Experiment gives WS2 (P63/mmc) a smallest direct gap of 1.98 eV (300 K, A exciton transition energy, exciton binding not added) and a band gap of 1.4 eV (indirect, bulk). GW (G0W0@r2SCAN) gives 2H-WS2 a calculated Eg^dir of 2.31 eV, a VBM quasiparticle weight Z of 0.76, a Z_CBM of 0.77, a calculated band gap including spin-orbit coupling of 1.59 eV and a calculated SOC-corrected minimum direct gap of 2.05 eV.

HSE gives LiAg3F4 (space group Pmn21, #31) a calculated Eg^dir of 2.35 eV and a calculated band gap including spin-orbit coupling of 2.24 eV.